Q: What does r2SCAN+rVV10 give for Ag(IO3)2 (P21/c)?
A: The net magnetic moment μ is 0.00 μ_B/atom.

Q: What does DFT-r2SCAN give for RbLuSn (P4/nmm)?
A: The net magnetic moment μ is 0.00 μ_B/atom.

Q: What does DFT-r2SCAN give for Fe₄RuRh₃ (Cmmm)?
A: The net magnetic moment μ is 2.27 μ_B/atom.

Q: What does DFT-HSE06 give for Sr₆Lu₁₇AuO₃₂ (Pm)?
A: The net magnetic moment μ is 0.00 μ_B/atom.

Q: What does DFT-r2SCAN give for TiBeSi (Pnma)?
A: The net magnetic moment μ is 0.00 μ_B/atom.

Task: estimate the DFT-r2SCAN result for Ca₂Ni₄GaSi₃ (P4mm).
Answer: net magnetic moment μ 0.00 μ_B/atom

Q: What does DFT-r2SCAN give for La₂YGe₆ (Amm2)?
A: The net magnetic moment μ is 0.00 μ_B/atom.

Task: estimate the DFT-PBE result for CrIrO4 (P-421m).
Answer: net magnetic moment μ 0.00 μ_B/atom

Task: estimate the DFT-PBE result for BaSrSm₂Se₄S (Cmc2₁) (remark: 4f moments left out).
Answer: net magnetic moment μ 0.00 μ_B/atom

Q: What does DFT-r2SCAN give for CaAlGe (I4₁md)?
A: The net magnetic moment μ is 0.00 μ_B/atom.

Task: estimate the r2SCAN+U result for KMnVO₄ (R3c).
Answer: net magnetic moment μ 0.00 μ_B/atom

Task: estimate the DFT-r2SCAN result for V₂ZnC MAX phase.
Answer: net magnetic moment μ 0.00 μ_B/atom